First-principles data

With PET-MAD (a learned potential, unrelaxed), we obtain for sample 19 of silicon contacted by amorphous Ti₀.₅₀Si₀.₅₀ with the Si atom at site 3 of plane 2 (adjacent to 1 Ti and 4 Si) replaced by In a segregation energy from the bulk of -0.485 eV.
With PET-MAD (a learned potential), we obtain for a Ru (202̄1) grain boundary with interstitial C at site 1 and substitutional S at the loose site a segregation energy per defect of -0.657 eV, a boundary energy of -0.0542 J/m² and an excess volume of 1.01 Å.
Calculations on Ga for Si in the film (site 5, with 5 Ti and 3 Si as neighbours) at a contact of amorphous Ti0.50Si0.50 on Si, sample 1 with PET-MAD (a learned potential, unrelaxed) yield a segregation energy from the bulk of 0.0828 eV.
Calculations on the Ir Σ5(210) GB with interstitial P (site 1) and interstitial B (site 2) in a 2× supercell with r²SCAN (VASP, on a learned potential's structure, coarse mesh) yield a segregation energy per defect of -1.75 eV.